single Pt adatom at a square-microfacet (A-type) step on the Zn(0001) surface / r2SCAN+rVV10 (remark: this method missed its lab check on barriers; the adatom is metastable, as it's lower once it enters or rearranges the surface; probably depends on the cell's size) / hopping activation energy along the base of the step: 0.140 eV